Simulation summary

Q: What does r2SCAN-D4//ωB97X-D3(BJ) give for the gas-phase formation of Hf(CH3O)Cl3 and HCl from HfCl4 and CH3OH by protonolysis (remark: the same calculation in ωB97M-V missed its lab check on activation energies; the saddle lies below the separated products)?
A: The activation enthalpy at 298 K (from separated reactants, singlet path) is -11.0 kJ/mol.

Q: What does RPBE//r2SCAN+rVV10 give for the reaction O(surface) + Br2(g) → 2 Br(surface) + 1/2 O2(g) on initially bare MgO(100), after replacing 2.8 O per nm² by 2 Br each (1.41 nm² cell) (remark: not checked against measurements; a rebuilt layer, which a real surface needn't reach)?
A: The mean reaction energy (from zero up to this coverage) is 0.88 eV.

Task: estimate the RPA+rSE@PBEsol//r2SCAN+rVV10 result for HF adsorbed on amorphous Al2O3 with 7.2 F per nm² (coverage 0.90 per nm², intact) (remark: not checked against measurements; one small patch, and a learned potential made the glass; the surface is metastable, as it has a lower form; at best metastable, as a reacted form is lower in r2SCAN+rVV10; a bond of the surface opens).
Answer: adsorption energy (negative if bound) -0.91 eV

Task: estimate the PBEsol result for polar orthorhombic (Pca21) Hf0.5Zr0.5O2 with Ce on 6.25% of the cation sites ((111) film at +2% biaxial strain, one quasi-random Hf15Zr15Ce2O64 cell, uniform polarization reversal with oxygen crossing the cation planes, through Pbcm) (remark: not checked against measurements).
Answer: switching barrier 161.8 meV per formula unit, energy of the reversed state relative to the start, with the dopants left in place -6.2 meV per formula unit and spontaneous polarization (half the charge switched along c) 72.1 μC/cm²

Task: estimate the r2SCAN+rVV10 result for one Ni atom on a free-standing trigonal-prismatic (1H) MoTe2 monolayer missing one Te atom from its upper face (adsorption site on approach from below) (remark: this method missed its lab check).
Answer: height above the sheet's mid-plane -0.63 Å

Q: What does HSE06 on r2SCAN geometries give for an O atom (bonded to 2 In and 2 Ga; 2.56 Å from the defect) at an O vacancy (charge +2; the missing O was bonded to 1 In, 2 Ga and 1 Zn; nearest metals Ga at 2.2 Å, Ga at 2.2 Å, In at 2.3 Å, Zn at 2.7 Å and In at 3.3 Å) in amorphous InGaZnO4 (remark: such values missed their lab check; a learned potential made the glass; the sign means little, as η is near 1)?
A: The quadrupole coupling C_Q of ¹⁷O is 1.47 MHz.

Q: What does B2GP-PLYP-D3(BJ)//ωB97X-D3(BJ) give for the gas-phase dissociation Ta(NH2)2 → Ta(NH2) + NH2 (remark: not checked against measurements; spin-contaminated)?
A: The bond dissociation energy at 0 K is 4.46 eV.

Q: What does r2SCAN+rVV10 give for an N atom (in a molecule with no bond to the surface; bonded to 2 C and Si) of intact adsorbed SiMe2(NMe2)2 on (101) surface of α-cristobalite SiO2 with a single-silanol density of 4.9 nm⁻² (θ = 0.61 nm⁻²)?
A: The bond length N-C is 1.45 Å, the bond length N-Si is 1.71 Å and the height above the adsorbate-free surface's top heavy atom is 2.2 Å.